{"compound": "monoclinic ordered CuSn0.5Ge0.5O2", "space_group": "Cm", "method": "rev-vdW-DF2", "enthalpy of formation [eV atom⁻¹]": -0.9}
{"compound": "monoclinic NbW2VSi5", "space_group": "Cm", "method": "rev-vdW-DF2", "average DOS within approximately ±0.2 eV of the Fermi level [states/eV per atom]": 0.324}
{"compound": "WCo3PtFe3", "space_group": "P-4m2", "method": "DFT-PBEsol", "average DOS within approximately ±0.2 eV of the Fermi level [states/eV per atom]": 0.967, "spin polarization around the Fermi energy [%]": -29.27, "highest spin moment of any atom [μB]": 2.344}
{"compound": "monoclinic PtRuGeSi", "space_group": "P2_1", "method": "DFT-PBE", "average of the 12 shortest interatomic distances from the Ru site [Å]": 2.763}
{"compound": "orthorhombic ordered NiGe0.5Si0.5", "space_group": "Pmn2_1", "method": "DFT (r2SCAN)", "remark": "doubtful: it includes the strain energy of another functional's geometry", "enthalpy of formation [eV atom⁻¹]": -0.4}
{"compound": "trigonal ordered Si0.125Ge0.875", "space_group": "P3m1", "system": "uniaxial ε_[0001] = -4.5%, ε⊥ = 0", "method": "PET-OMAD-S (machine-learned potential)", "minimum optical phonon frequency ω_min at the Γ point (imaginary modes negative) [cm-1]": 48.56}
{"compound": "tetragonal AgAuF4 (silver tetrafluoroaurate)", "space_group": "I4/mcm", "system": "+2% biaxial strain in (001), no Poisson relaxation", "method": "DFT (r2SCAN)", "strain energy [meV per atom]": 2.451, "mean in-plane stress σ∥ (positive = tensile) [GPa]": 1.948}
{"compound": "trigonal ordered Hg0.5Zn0.5Se", "space_group": "P3m1", "method": "PET-OMat-S (machine-learned potential)", "single-crystal elastic constant C44 [GPa]": 17.24, "polycrystalline Poisson's ratio ν (Hill average)": 0.325, "aggregate compressional wave velocity VP [km s⁻¹]": 3.337, "isotropic aggregate VS [km s⁻¹]": 1.698, "elastic Debye temperature θD [K]": 188.6}